Computed values

Heusler SnNi$_{2}$Nb, (110) face, 8.7 Å thick | HSE12s | average DOS within approximately ±0.2 eV of the Fermi level 0.429 states/eV per atom
SnAg$_{7}$ (Fm$\bar{3}$m), Pb substituting for Sn (PbSn), sublattice concentration 1/4 | mBEEF (remark: doubtful) | average DOS within approximately ±0.4 eV of the Fermi level 0.286 states/eV per atom
wolframite-type scandium orthotantalate (P2/c) | r2SCAN | ρ$_{calc}$ 6.841 g/cm^3 | mean NN distance 1.957 angstrom | lattice constant a 4.816 angstrom | b lattice parameter 5.703 angstrom | lattice constant c 5.125 angstrom | β angle of the conventional unit cell 91.43 degrees
ordered In$_{1.5}$Al$_{0.5}$O$_{3}$ (P$\bar{6}$m2) | vdW-DF3-opt2 (remark: doubtful) | harmonic average of the effective mass of holes over crystal directions 4.702 m_e